Simulation summary

compound & space group & theory & remark & total magnetic moment per atom [μB/atom] \\
\hline
BaCeFe2O6 & P4/mmm & optB86b-vdW+SOC & doubtful & 0.52 \\